| Formula | Functional | Remark | ΔG_ads (harmonic approximation, 200 °C, 10 Pa) [eV] | ΔG_ads (harmonic approximation, 300 °C, 10 Pa) [eV] | ΔG_ads (harmonic approximation, 400 °C, 10 Pa) [eV] |
|---|---|---|---|---|---|
| SiCl3CH3 adsorbed on the Mo(110) surface | optB88-vdW//rev-vdW-DF2 | the same calculation in rev-vdW-DF2 missed its lab check on binding energies | 0.46 | 0.70 | 0.93 |